Formula  Symmetry  System  Theory  Remark  Result
Au  Fm-3m  W migration by the vacancy mechanism, on Au's site, paired with a vacancy of Au  r²SCAN  -  Bader charge of W (at the transition state) 1.12 e; magnetic moment of W (at the transition state) 2.34 μB; relaxation volume (at the transition state) -2.9 Å³; shortest W-Au distance (at the transition state) 2.68 Å
Nb2O5 (amorphous)  -  reaction Nb-O + H2 → Nb-H + H-O of one molecule with one Nb-O bond, one bond chosen for a low-lying TS, d(Nb–O) = 3.99 Å, ∠Nb–O–Nb = 55° and 167° from this bond, 6 O on the attacked Nb, 2 Nb on the leaving O  transition-state theory on r2SCAN+rVV10  not checked against measurements; a learned potential made the glass; other bonds change too; reducing the cations instead may be far more favourable; the attacked bond doesn't fully break; no tunnelling or back reaction  log10 of the prefactor in s⁻¹ (including the zero-point term, 25 °C) 13.6; log10 of the prefactor in s⁻¹ (including the zero-point term, 400 °C) 12.9; log10 of the prefactor in s⁻¹ (including the zero-point term, 900 °C) 12.6
the reaction Ru(acac)3* → Ru(CH3C(O)CHC(CH2)O)(acac)2* + H* on Ru(0001) precovered with 3.1 C2H5 per nm²  -  1.59 nm² cell, acac: acetylacetonate  r2SCAN+rVV10//rev-vdW-DF2  the same calculation in rev-vdW-DF2 missed its lab check on clean surfaces' barriers  activation barrier from the adsorbed reactant 0.53 eV; energy of the transition state less that on the clean surface, both relative to the gas 1.04 eV
bond scission in a free WF5(NiPr2) molecule to form WF5 and NiPr2  -  -  B2GP-PLYP-D3(BJ)//ωB97X-D3(BJ)  not checked against measurements  bond dissociation energy at 0 K 3.33 eV
amorphous 1:4:1 indium-gallium-zinc oxide  -  random O atom, defect-free  LAK with a full core hole on r2SCAN geometries  such values missed their lab check; a learned potential made the glass  centroid of the O K-edge absorption (over 528 to 548 eV, with 1 eV broadening, calibrated to ZnO's measured peak, highest of 64 sites) 539.42 eV; scatter (1σ) of the centroid of the O K-edge absorption (over 64 sites) 0.25 eV; centroid of the O K-edge absorption (over 528 to 548 eV, with 1 eV broadening, calibrated to ZnO's measured peak, mean over the 12 sites where it's bonded to 2 Ga and 1 Zn) 538.69 eV; centroid of the O K-edge absorption (over 528 to 548 eV, with 1 eV broadening, calibrated to ZnO's measured peak, mean over the 14 sites where it's bonded to 3 Ga) 538.86 eV; centroid of the O K-edge absorption (over 528 to 548 eV, with 1 eV broadening, calibrated to ZnO's measured peak, mean over the 3 sites where it's bonded to 3 Ga and 1 Zn) 538.74 eV; centroid of the O K-edge absorption (over 528 to 548 eV, with 1 eV broadening, calibrated to ZnO's measured peak, mean over the 15 sites where it's bonded to 1 In and 2 Ga) 538.64 eV
molybdenum  Im-3m  isolated 1.18 nm thick (111) slab, slab of 13 atomic layers, ordered N adlayer (5.8 atoms/nm²) on the top surface  PBEsol on rescaled r2SCAN geometries  not checked against measurements  adsorption energy per N atom (against ½ N2, negative if bound, without zero-point energy) -1.78 eV
CO adlayer/Al-terminated D0₂₃-ZrAl3(110)  -  periodic surface cell of 1.47 square nanometres  optB88-vdW//rev-vdW-DF2  not checked against measurements  mean adsorption energy per adsorbate (negative if bound) (0.7 per nm²) -1.03 eV; mean adsorption energy per adsorbate (negative if bound) (2.0 per nm²) -1.00 eV; mean adsorption energy per adsorbate (negative if bound) (4.1 per nm²) -0.88 eV; mean adsorption energy per adsorbate (negative if bound) (6.1 per nm²) -0.84 eV; mean adsorption energy per adsorbate (negative if bound) (8.2 per nm²) -0.83 eV; mean adsorption energy per adsorbate (negative if bound) (10.2 per nm²) -0.82 eV
moly disilicide  I4/mmm  Rh diffusion by exchange with a vacancy, Mo-site substitutional–vacancy pair, vacancy also on the Mo site  PBEsol on r2SCAN geometries  not checked against measurements; an upper bound; activation energies built on it missed their lab check  migration barrier (within the (001) plane) 5.99 eV; upper bound on the migration barrier (in all three dimensions) 7.34 eV; top of the highest hop in which the guest moves (above the lowest guest-vacancy pair) 3.87 eV
amorphous 5:1:6 indium-gallium-zinc oxide  -  O atom (bonded to 2 In and 2 Zn; 2.97 Å from the defect) at an O vacancy holding one H (charge -1; as H on metal; the missing O was bonded to 4 Zn; nearest metals Zn at 1.8 Å, Zn at 1.9 Å, Zn at 2.1 Å, Zn at 2.1 Å and Ga at 3.5 Å)  r²SCAN  not checked against measurements; a learned potential made the glass; it may ionize in a larger cell; metals trap two of the electrons, and in HSE06 such forms are almost never as stable as charge +1; without the cell's charged background, about 0.2 eV higher per unit of positive charge; with the core hole its sign may differ  initial-state O 1s binding-energy shift (relative to its element's mean in the defect-free film) -0.13 eV; initial-state O 1s binding-energy shift (relative to the same atom without the defect) -0.29 eV
Sn_4 cluster on the clean RuAl(110) surface  -  lowest-energy structure found, unreacted with the surface  RPBE  the same calculation in r2SCAN+rVV10 missed its lab check  binding energy per atom against isolated adatoms (positive if bound) -0.04 eV; energy to detach one atom as an isolated adatom 0.06 eV; binding energy per atom against free atoms (positive if bound) 3.77 eV; energy to split into adsorbed clusters of 2 and 2 atoms 0.04 eV
NH2/OH/NH-terminated a-Si2N2O (1.7, 3.4 and 3.4 groups/nm², respectively)  -  etch step (*NH)2(*O)SiF + HCl(g) → (*NH)2SiClF + *OH (HCl breaking the Si-O back bond), at the Si initially coordinated to one F (1.59 Å), one O (1.64 Å) and two N (1.69, 1.71 Å), cleavage of its 1.64 Å bond, 1.18 nm² surface cell  HSE06-D3(BJ)//r2SCAN+rVV10  its edge-sharing tetrahedra may be unusually reactive; one patch of a glass that a learned potential made; one site of one small amorphous model; the surface is metastable, as it has a lower form  calculated gap of the thin slab with its surface states (with the products adsorbed) 5.25 eV
the gas-phase protolysis YCl3 + HN(CH3)2 → Y(N(CH3)2)Cl2 + HCl  -  -  collision-limit rate theory on ωB97M-V//ωB97X-D3(BJ)  this method missed its lab check on rates; no saddle was found, and the real rate may be far lower; the pair may be trapped as a complex  log10 of an upper bound on the rate constant in cm³ molecule⁻¹ s⁻¹ (100 °C, high-pressure limit) -25.3; log10 of an upper bound on the rate constant in cm³ molecule⁻¹ s⁻¹ (200 °C, high-pressure limit) -22.1; log10 of an upper bound on the rate constant in cm³ molecule⁻¹ s⁻¹ (300 °C, high-pressure limit) -20.0; log10 of an upper bound on the rate constant in cm³ molecule⁻¹ s⁻¹ (400 °C, high-pressure limit) -18.5